DFT results

Task: estimate the r2SCAN+rVV10 result for triclinic TaMo₄Se₁₀ in P1, no. 1.
Answer: plasma frequency ωp 1.63 eV, Fermi-surface rms average of vF 2.57 ×10⁵ m/s, ρλ 51.2 ×10⁻¹⁶ Ω m², smallest intraband plasma frequency 1.29 eV, highest plasma frequency ωp in any direction 2.14 eV and ρ × λ (best axis) 30.2 ×10⁻¹⁶ Ω m²

Task: estimate the r²SCAN result for orthorhombic AgZnSb in Aem2, no. 39.
Answer: plasma frequency ωp 1.83 eV, Fermi-surface rms average of vF 7.47 ×10⁵ m/s, ρλ 112 ×10⁻¹⁶ Ω m², smallest intraband plasma frequency 1.59 eV, highest plasma frequency ωp in any direction 1.94 eV and ρ × λ (best axis) 98.7 ×10⁻¹⁶ Ω m²

Q: What does r²SCAN give for tetragonal Cu₂RuGa in P4/mmm, no. 123?
A: The plasma frequency ωp is 4.53 eV, the Fermi-surface rms average of vF is 5.28 ×10⁵ m/s, the ρλ is 14.3 ×10⁻¹⁶ Ω m², the smallest intraband plasma frequency is 4.16 eV, the highest plasma frequency ωp in any direction is 4.70 eV and the ρ × λ (best axis) is 13.7 ×10⁻¹⁶ Ω m².

Task: estimate the r²SCAN result for Y3Pd2In2 in Cmmm.
Answer: plasma frequency ωp 3.75 eV, Fermi-surface rms average of vF 5.09 ×10⁵ m/s, ρλ 19.5 ×10⁻¹⁶ Ω m², smallest intraband plasma frequency 2.81 eV, highest plasma frequency ωp in any direction 4.43 eV and ρ × λ (best axis) 14.3 ×10⁻¹⁶ Ω m²